{"formula": "Al5 Ir1 Pt4", "sg": "P4/mmm", "xc": "BLYP", "D(E) averaged from about 0.2 eV below to about 0.2 eV above EF [states/eV per atom]": 0.349}
{"formula": "Bi1 O3 Ti1", "sg": "P6_3/mmc", "xc": "PBEsol+SOC", "D(E) averaged from about 0.2 eV below to about 0.2 eV above EF [states/eV per atom]": 0.629}
{"formula": "PtSn4-type IrSn4", "xc": "OFR2", "D(E) averaged from about 0.2 eV below to about 0.2 eV above EF [states/eV per atom]": 0.391}
{"formula": "Al4 Ga1 Ir5", "sg": "P4/mmm", "case": "+4.5% shear strain between [110] and [001]", "xc": "HSE06", "D(E) averaged from about 0.2 eV below to about 0.2 eV above EF [states/eV per atom]": 0.172, "energy relative to the unstrained structure [meV/atom]": 11.30, "shearing stress (τ) [GPa]": 5.974}
{"formula": "TiAuAl", "sg": "P63/mmc", "case": "+0.75% biaxial strain in the (10-10) plane", "xc": "r²SCAN", "D(E) averaged from about 0.2 eV below to about 0.2 eV above EF [states/eV per atom]": 0.876, "energy relative to the unstrained structure [meV/atom]": 1.364, "average of the two in-plane principal stresses (tension taken as positive) [GPa]": 1.741}
{"formula": "Ga3 W2", "sg": "P-1", "case": "on the lattice of V2Ga3", "xc": "r²SCAN", "D(E) averaged from about 0.2 eV below to about 0.2 eV above EF [states/eV per atom]": 0.488}
{"formula": "Ti2AlN", "sg": "P63/mmc", "case": "-0.8% uniaxial strain along [0001]", "xc": "rSCAN", "D(E) averaged from about 0.2 eV below to about 0.2 eV above EF [states/eV per atom]": 0.448}
{"formula": "Ga2AlP2As", "sg": "I4/mmm", "xc": "N12-SX", "D(E) averaged from about 0.2 eV below to about 0.2 eV above EF [states/eV per atom]": 0.352}
{"formula": "Ba1 Bi1 F6", "sg": "C2/m", "xc": "rev-vdW-DF2", "remark": "doubtful: it relaxed to a cell whose proportions differ from the given one's by over 8%", "D(E) averaged from about 0.2 eV below to about 0.2 eV above EF [states/eV per atom]": 0.448}
{"formula": "Al6 Ti1 W1", "sg": "C2/m", "xc": "revTPSS", "D(E) averaged from about 0.2 eV below to about 0.2 eV above EF [states/eV per atom]": 0.230}
{"formula": "C2 Si5 Sn3", "sg": "Cm", "case": "at 5 GPa", "xc": "OFR2", "D(E) averaged from about 0.2 eV below to about 0.2 eV above EF [states/eV per atom]": 0.185}
{"formula": "Ni2 Pt1 Si4 Ti1", "sg": "Pm", "case": "-2% uniaxial strain along [001]", "xc": "LAK", "D(E) averaged from about 0.2 eV below to about 0.2 eV above EF [states/eV per atom]": 0.495}